DFT results

CsCaCl3 (caesium calcium chloride) (R-3c, rhombohedral) | DD-r²SCANH with spin-orbit coupling | computed energy gap 8.84 eV
SiAsH (I-4) | hybrid DFT (HSE06) | computed energy gap 2.33 eV
O3RbSb (Pn-3, cubic) | hybrid DFT (HSE06) | computed energy gap 3.73 eV
Li2P2Zr (P-3m1, trigonal) | hybrid DFT (HSE06) | computed energy gap 0.06 eV
BaCuScSe3 (Cmcm) | HSEsol | computed energy gap 1.35 eV
CrSe (chromium monoselenide) (P4/nmm, tetragonal) | DFT (LDA) | computed energy gap 0.00 eV
Cs2TlLaI6 (Fm-3m) | HSEsol | computed energy gap 3.62 eV
CsSnTe3Tl (Cmcm, orthorhombic) | hybrid DFT (HSE06) | computed energy gap 0.00 eV